a (111) superlattice of rock-salt MgO and ZnO, 1 and 1 cation planes in turn, stress-free, space group R-3m by r2SCAN+rVV10 (remark: not checked against measurements) => effective coordination number of Zn 6, largest displacement of Zn from its ideal site 0.00 Å, largest displacement of O from its ideal site 0.04 Å
α-quartz SiO2(10-10) with 7.6 vicinal silanols per nm², after adsorbing 4.6 HF per nm², A = 1.31 nm² per surface cell by r2SCAN+rVV10 => number of broken back bonds in the cell 0
near-interfacial C_i defect in the Al2O3-on-4H-SiC(0001) structure, depth 4.4 Å in a-Al2O3 from interface 2 with the C face (000-1) of 4H-SiC, bonding 1Al+2O (charge +2) and 3Al+1O (charge -2) by HSE06 (remark: one site in one model) => net spin moment (charge state +1) 1 μB, length of the C atom's shortest bond, to O (charge state +1) 1.355 Å, intrinsic atomic orbital (IAO) charge of the C atom (charge state +1) -0.04 e, largest Hirshfeld spin of one atom, on C (charge state +1) 0.57 μB
InGaZnO4 (amorphous), O atom (bonded to 1 In and 2 Ga; to 3 Ga without the defect; 2.63 Å from the defect) at an O vacancy holding one H (charge -1; as H on metal; the missing O was bonded to 1 In, 1 Ga and 1 Zn; nearest metals Zn at 1.7 Å, In at 1.9 Å, Ga at 2.3 Å, Ga at 2.6 Å and Ga at 3.1 Å) by r2SCAN (remark: such values missed their lab check; a learned potential made the glass; it may ionize in a larger cell; metals trap two of the electrons, and in HSE06 such forms are almost never as stable as charge +1) => quadrupole coupling C_Q of ¹⁷O 5.51 MHz, field-gradient asymmetry η 0.69
the gas-phase protolysis Ta((CH3)3CN)(N(CH3)2)3 + (CH3)3CNH2 → Ta((CH3)3CNH)((CH3)3CN)(N(CH3)2)2 + HN(CH3)2 by ωB97X-D3(BJ) => activation entropy at 298 K and 1 bar (from separated reactants, singlet path) -200.1 J/(mol K), zero-point contribution to the activation enthalpy (from separated reactants, singlet path) -5.0 kJ/mol
hydroxylated α-Al2O3(0001), with 15.3 bridging OH per nm², band of the bend of CH bonded to two C and Ru (mixed with the C-C stretch of CH bonded to two C and Ru; the 4th highest in wavenumber of 7 such; 2 modes per cell) at the reacting site after the step Ru(chd)(CO)3 → Ru(chd)(CO)2* + CO (chd = 1,3-cyclohexadiene), 1.4 nm² cell by rev-vdW-DF2 (remark: such values missed their lab check in r2SCAN+rVV10; the product may have lower forms) => harmonic wavenumber (intensity-weighted mean) 1077 cm-1
elemental silicon (Fd-3m, No. 227), Ge interstitial at the 30° Shockley partial dislocation, Burgers vector 1/6⟨112⟩, line along ⟨110⟩, glide plane (111), core structure: glide set, with its core atoms paired along the line, one defect per 15.4 Å of line by HSE06 on r2SCAN geometries (remark: the same calculation in r2SCAN missed its lab check) => binding energy to the dislocation (positive if they attract, Fermi level at mid-gap, charge 0 at the core and +2 in the bulk) 1.65 eV, binding energy to the dislocation (positive if they attract, charge 0) 1.75 eV
C dangling bond (backed by three C) with added H near the interface of SiO2 on diamond(111), 0.9 Å into the diamond from interface 2 by HSE06 (remark: one site in one model; a lower structure may be missing; not checked against measurements) => binding energy (positive if bound) relative to a free H atom (charge 0 before and after) 4.51 eV, binding energy (positive if bound) relative to a free H atom (Fermi level at the VBM of diamond) 4.51 eV, binding energy (positive if bound) relative to a free H atom (Fermi level at mid-gap of diamond) 4.51 eV, binding energy (positive if bound) relative to a free H atom (Fermi level at the CBM of diamond) 2.41 eV
4H-carborundum (P63mc, No. 186), defect pair of a S dopant on a C site and F in an interstitial position, 4H polytype, charge -1, on the C site with 4 Si at 1.88 to 1.90 Å, atom: F with 3 Si at 1.88 to 1.93 Å, 5 C at 2.29 to 2.35 Å and 1 S at 2.32 Å, part of the defect by r2SCAN ΔSCF (remark: such values missed their lab check, which had only other elements) => core-level F 1s binding-energy shift (relative to F on C's site at charge +1) -2.64 eV, initial-state part of the F 1s shift (relative to F on C's site at charge +1) -2.61 eV, final-state (screening) part of the F 1s shift (relative to F on C's site at charge +1) -0.03 eV
monoclinic zirconium(IV) oxide (P21/c, No. 14), defect pair of a Nb dopant on a Zr site and interstitial O, charge 0, spin 1/2, about C1 symmetry, nucleus: O with 3 Zr at 2.04 to 2.18 Å, 2.56 Å from the atom with the most spin by HSE06 (remark: this charge is never the stable one) => isotropic ¹⁷O hyperfine coupling a -7.24 MHz, axial ¹⁷O hyperfine coupling b (A∥ = a + 2b) -5.16 MHz, quadrupole coupling eQVzz/h of ¹⁷O -0.88 MHz, field-gradient asymmetry η 0.89, net spin on the atom (in its Voronoi cell) 0.028 electrons, net s spin on the atom (in its PAW sphere) 0.001 electrons
tetragonal (P42/nmc) HfO2 with Pr on 6.25% of the cation sites and compensating vacancies on 1.56% of the O sites, stress-free, one quasi-random Hf30Pr2O63 cell by r2SCAN+rVV10 (remark: the tetragonal cell is distorted, and is tetragonal only on average) => mean bond length of O 2.141 Å
indium zinc oxide (amorphous, 1 In per 3 Zn), O atom (of those within 4 Å) whose 1s level changes most at an O vacancy holding two H (charge 0) by LAK ΔSCF on r2SCAN geometries (remark: not checked against measurements; a learned potential made the glass; some sites include a lasting rearrangement of the glass) => core-level O 1s binding-energy shift (relative to its element's mean in the defect-free film, mean over 7 sites) -0.35 eV, core-level O 1s binding-energy shift (relative to its element's mean in the defect-free film, lowest of 7 sites) -1.00 eV, core-level O 1s binding-energy shift (relative to its element's mean in the defect-free film, highest of 7 sites) 0.07 eV, scatter (1σ) of the core-level O 1s binding-energy shift (over 7 sites) 0.36 eV